First-principles data

Q: What does r²SCAN give for interstitial C at the metastable form of the coincidence interface of RuAl(110) with O-terminated α-quartz SiO2(0001) (areal solute density 1/1.26 nm⁻², commensurate 10:6 surface cells, θ = 0°, ε(SiO2) = 1.1%, -1%) (remark: not checked against measurements; an idealized interface, with no sites tried inside the SiO2; the partner has distorted; the clean interface may be only metastable; the host has moments that may be an artifact; the interface was relaxed in a higher electronic state; the conductor would break within itself first; the fracture surfaces are metastable; the bare oxygen-rich face may have a lower form)?
A: The E_FS^seg, bulk RuAl interstitial site to RuAl fracture surface (negative if bound) is -1.31 eV.